Computed values

1. lanthanum oxytelluride (I4/mmm): r²SCAN+rVV10 net magnetic moment μ 0.00 μB per atom
2. Au2(SeO3)2(SeO4) (Cmc21): the Bethe-Salpeter equation (on r²SCAN's bands) S1 exciton binding energy (BSE) 1.010 eV, exciton singlet–triplet splitting 268.8 meV, energy of the first non-dark singlet exciton relative to the lowest singlet 492 meV